Computed values

[r²SCAN] scheelite-type ThGeO4: electrons per atom (filled shells, Ge 4p) = 0.9, band centre from the valence band top (filled shells, Ge 4p) = -3.77 eV, electrons per atom (filled shells, O 2p) = 4.9, band centre from the valence band top (filled shells, O 2p) = -1.95 eV
[r²SCAN] MgAg (Pnma): electrons per atom (filled shells, Ag 4d) = 9.9, band centre from the Fermi level (filled shells, Ag 4d) = -5.32 eV
[r²SCAN] HfFe4Au (F-43m): electrons per atom (filled shells, Hf 5d) = 3.3, band centre from the Fermi level (filled shells, Hf 5d) = -2.63 eV, electrons per atom (filled shells, Fe 3d) = 6.8, band centre from the Fermi level (filled shells, Fe 3d) = -2.49 eV, electrons per atom (filled shells, Au 5d) = 9.5, band centre from the Fermi level (filled shells, Au 5d) = -5.30 eV
[r²SCAN] MnFeGa (Pnma): electrons per atom (filled shells, Ga 4p) = 2.7, band centre from the Fermi level (filled shells, Ga 4p) = -3.47 eV
[r²SCAN] Sr2ZrSnO6 (Fm-3m): electrons per atom (filled shells, Zr 4d) = 1.9, band centre from the valence band top (filled shells, Zr 4d) = -2.99 eV, electrons per atom (filled shells, Sn 5s) = 0.6, band centre from the valence band top (filled shells, Sn 5s) = -6.24 eV, electrons per atom (filled shells, Sn 5p) = 0.9, band centre from the valence band top (filled shells, Sn 5p) = -3.79 eV
[r²SCAN+U] SrEuVO2Br2 (I4mm): electrons per atom (filled shells, Eu 5d) = 1.0, band centre from the valence band top (filled shells, Eu 5d) = -5.51 eV, electrons per atom (filled shells, Eu 4f) = 7.0, band centre from the valence band top (filled shells, Eu 4f) = -0.18 eV, electrons per atom (filled shells, V 3d) = 3.5, band centre from the valence band top (filled shells, V 3d) = -2.10 eV
[r²SCAN] Ba6IrPtAg2 (R3): electrons per atom (filled shells, Ba 5p) = 6.0, band centre from the Fermi level (filled shells, Ba 5p) = -14.04 eV, electrons per atom (filled shells, Ir 5d) = 8.9, band centre from the Fermi level (filled shells, Ir 5d) = -1.73 eV, electrons per atom (filled shells, Pt 5d) = 9.5, band centre from the Fermi level (filled shells, Pt 5d) = -2.79 eV
[r²SCAN+rVV10] Cs2K2HgBi2 (R-3m): electrons per atom (filled shells, Bi 6s) = 1.8, band centre from the valence band top (filled shells, Bi 6s) = -9.76 eV, electrons per atom (filled shells, Bi 6p) = 4.5, band centre from the valence band top (filled shells, Bi 6p) = -0.67 eV
[r²SCAN] Pd2AgGa6 (C2/m): electrons per atom (filled shells, Pd 4d) = 9.3, band centre from the Fermi level (filled shells, Pd 4d) = -3.56 eV, electrons per atom (filled shells, Ag 4d) = 9.7, band centre from the Fermi level (filled shells, Ag 4d) = -5.60 eV, electrons per atom (filled shells, Ga 4s) = 1.1, band centre from the Fermi level (filled shells, Ga 4s) = -6.33 eV
[r²SCAN+rVV10] ordered Mg0.25Cd0.75Te (Amm2): electrons per atom (filled shells, Cd 4d) = 10, band centre from the valence band top (filled shells, Cd 4d) = -8.18 eV, electrons per atom (filled shells, Te 5s) = 1.9, band centre from the valence band top (filled shells, Te 5s) = -10.62 eV, electrons per atom (filled shells, Te 5p) = 5.1, band centre from the valence band top (filled shells, Te 5p) = -1.87 eV
[r²SCAN] LuCo3B2 (P6/mmm): electrons per atom (filled shells, Lu 5d) = 2.3, band centre from the Fermi level (filled shells, Lu 5d) = -3.04 eV, electrons per atom (filled shells, Lu 4f) = 14, band centre from the Fermi level (filled shells, Lu 4f) = -4.12 eV, electrons per atom (filled shells, Co 3d) = 7.8, band centre from the Fermi level (filled shells, Co 3d) = -2.15 eV
[r²SCAN+rVV10] InSbBr4 (C2/c): electrons per atom (filled shells, In 5s) = 2.0, band centre from the valence band top (filled shells, In 5s) = -2.22 eV, electrons per atom (filled shells, In 5p) = 0.8, electrons per atom (filled shells, Sb 5s) = 1.9, band centre from the valence band top (filled shells, Sb 5s) = -8.40 eV, electrons per atom (filled shells, Sb 5p) = 2.3
[r²SCAN+rVV10] Am4OBr6 (P6_3mc): electrons per atom (filled shells, Am 6d) = 1.1, band centre from the valence band top (filled shells, Am 6d) = -5.46 eV, electrons per atom (filled shells, Am 5f) = 6.9, band centre from the valence band top (filled shells, Am 5f) = -0.46 eV, electrons per atom (filled shells, O 2p) = 4.7, band centre from the valence band top (filled shells, O 2p) = -4.93 eV
[r²SCAN+rVV10] Rb4K2BiSb (P-6m2): electrons per atom (filled shells, Bi 6p) = 4.7, band centre from the valence band top (filled shells, Bi 6p) = -0.33 eV, electrons per atom (filled shells, Sb 5s) = 1.8, band centre from the valence band top (filled shells, Sb 5s) = -7.27 eV, electrons per atom (filled shells, Sb 5p) = 4.7, band centre from the valence band top (filled shells, Sb 5p) = -0.38 eV
[r²SCAN+rVV10] Ag2TaBr8 (P2/m): electrons per atom (filled shells, Ag 4d) = 9.8, band centre from the Fermi level (filled shells, Ag 4d) = -3.00 eV, electrons per atom (filled shells, Ta 5d) = 3.4, electrons per atom (filled shells, Br 4p) = 5.3, band centre from the Fermi level (filled shells, Br 4p) = -2.56 eV
[r²SCAN] TaRh2 (C2/m): electrons per atom (filled shells, Ta 5d) = 3.7, band centre from the Fermi level (filled shells, Ta 5d) = -3.34 eV, electrons per atom (filled shells, Rh 4d) = 8.2, band centre from the Fermi level (filled shells, Rh 4d) = -3.13 eV